Calculated properties

formula & symmetry & system & functional & remark & result & expt. \\
\hline
tin monosulfide (SnS) & P2$_{1}$/m & - & TM & doubtful: it includes the strain energy of another functional's geometry & formation enthalpy -0.56 eV/atom & SnS (Pnma): formation enthalpy = -100 kJ/mol (298 K) \\
GeNbNi & P4/nmm & - & DFT-r2SCAN & - & formation enthalpy -0.49 eV/atom & - \\
gamma-lead tetragermanate & - & uniaxially strained by +1.2% along [100] & DFT-PBEsol & - & calculated lowest direct band-gap energy E$_{dir}$ 3.802 eV & - \\
AgAlMgSe$_{3}$ & Cm & uniaxially strained by -1% along [010] & MS0 & - & electron effective mass m* 0.19 mₑ & - \\